Computed values

Q: What does LAK with a full core hole on r²SCAN geometries give for an O atom (neighbours Zn at 1.89 Å (which has 4 O), Zn at 1.91 Å (4 O), In at 2.03 Å (6 O)) in amorphous 1:1:2 indium-gallium-zinc oxide (defect-free, quenched sample 5, 1 eV broadening, energy scale calibrated to ZnO's measured peak) (remark: not checked against measurements; a learned potential made the glass)?
A: The peak cross-section of the O K-edge absorption (1st of 4 peaks) is 1.02 Mb, the peak cross-section of the O K-edge absorption (2nd of 4 peaks) is 0.68 Mb, the peak cross-section of the O K-edge absorption (3rd of 4 peaks) is 0.48 Mb and the peak cross-section of the O K-edge absorption (4th of 4 peaks) is 0.45 Mb.

Task: estimate the r²SCAN with half a core hole result for an O atom (neighbours Ga at 1.82 Å (which has 4 O), Zn at 1.97 Å (4 O), Zn at 2.04 Å (4 O), Zn at 2.07 Å (4 O)) in amorphous gallium-zinc oxide (1:5 Ga:Zn) (defect-free, quenched sample 5, 1 eV broadening, energy scale calibrated to ZnO's measured peak) (remark: not checked against measurements; a learned potential made the glass).
Answer: peak cross-section of the O K-edge absorption (the only peak) 1.49 Mb

Task: estimate the LAK with a full core hole on r²SCAN geometries result for an O atom (neighbours In at 2.13 Å (which has 4 O), In at 2.13 Å (5 O), Zn at 2.17 Å (4 O), In at 2.27 Å (5 O); 2.28 Å from the defect) at an O vacancy (charge +2; the missing O was bonded to 3 In and 1 Ga; nearest metals In at 2.4 Å, In at 2.6 Å, Ga at 2.7 Å, In at 3.0 Å and Zn at 3.6 Å) in reduced-density amorphous InGaZnO₄ (ρ = 4.75 g cm⁻³) (1 eV broadening, energy scale calibrated to ZnO's measured peak) (remark: not checked against measurements; a learned potential made the glass; the structure isn't a minimum in HSE06; includes a lasting rearrangement of the glass).
Answer: peak cross-section of the O K-edge absorption (1st of 3 peaks) 1.04 Mb, peak cross-section of the O K-edge absorption (2nd of 3 peaks) 0.69 Mb and peak cross-section of the O K-edge absorption (3rd of 3 peaks) 0.57 Mb

Q: What does r²SCAN with a full core hole give for an O atom (neighbours Ga at 2.02 Å (which has 5 O), In at 2.08 Å (6 O), In at 2.14 Å (6 O), In at 2.64 Å (6 O)) in amorphous In-Ga oxide (In:Ga = 3:1) (defect-free, quenched sample 5, 1 eV broadening, energy scale calibrated to ZnO's measured peak) (remark: not checked against measurements; a learned potential made the glass)?
A: The peak cross-section of the O K-edge absorption (1st of 2 peaks) is 0.91 Mb and the peak cross-section of the O K-edge absorption (2nd of 2 peaks) is 0.88 Mb.

Task: estimate the r²SCAN with half a core hole result for an O atom (of a hydroxyl; neighbours In at 2.11 Å (which has 5 O), In at 2.28 Å (6 O); H at 0.994 Å; 0.99 Å from the defect) at interstitial H (charge +1; as a hydroxyl; nearest metals Zn at 2.5 Å, In at 2.6 Å, In at 2.6 Å, Zn at 2.7 Å and In at 2.8 Å) in amorphous indium-zinc oxide (2:1 In:Zn) (1 eV broadening, energy scale calibrated to ZnO's measured peak) (remark: not checked against measurements; a learned potential made the glass).
Answer: peak cross-section of the O K-edge absorption (1st of 2 peaks) 0.66 Mb and peak cross-section of the O K-edge absorption (2nd of 2 peaks) 1.81 Mb

Q: What does r²SCAN with a full core hole give for an O atom (neighbours Zn at 1.89 Å (which has 3 O), Ga at 1.90 Å (5 O), In at 2.12 Å (6 O)) in amorphous 2:1:3 indium-gallium-zinc oxide (defect-free, quenched sample 7, 1 eV broadening, energy scale calibrated to ZnO's measured peak) (remark: not checked against measurements; a learned potential made the glass)?
A: The peak cross-section of the O K-edge absorption (1st of 4 peaks) is 1.08 Mb, the peak cross-section of the O K-edge absorption (2nd of 4 peaks) is 0.65 Mb, the peak cross-section of the O K-edge absorption (3rd of 4 peaks) is 0.79 Mb and the peak cross-section of the O K-edge absorption (4th of 4 peaks) is 0.37 Mb.

Q: What does r²SCAN with half a core hole give for an O atom (neighbours Zn at 1.90 Å (which has 4 O), Zn at 1.91 Å (4 O), Zn at 1.96 Å (4 O), In at 2.17 Å (6 O)) in amorphous indium-zinc oxide (1:3 In:Zn) (defect-free, quenched sample 5, 1 eV broadening, energy scale calibrated to ZnO's measured peak) (remark: not checked against measurements; a learned potential made the glass)?
A: The peak cross-section of the O K-edge absorption (1st of 4 peaks) is 1.10 Mb, the peak cross-section of the O K-edge absorption (2nd of 4 peaks) is 1.17 Mb, the peak cross-section of the O K-edge absorption (3rd of 4 peaks) is 0.54 Mb and the peak cross-section of the O K-edge absorption (4th of 4 peaks) is 0.53 Mb.

Task: estimate the LAK with a full core hole on r²SCAN geometries result for an O atom (neighbours Ga at 1.86 Å (which has 4 O), Ga at 1.86 Å (4 O), Ga at 1.89 Å (4 O)) in amorphous gallium-zinc oxide (1:1 Ga:Zn) (defect-free, quenched sample 1, 1 eV broadening, energy scale calibrated to ZnO's measured peak) (remark: not checked against measurements; a learned potential made the glass).
Answer: peak cross-section of the O K-edge absorption (1st of 3 peaks) 1.14 Mb, peak cross-section of the O K-edge absorption (2nd of 3 peaks) 1.10 Mb and peak cross-section of the O K-edge absorption (3rd of 3 peaks) 0.41 Mb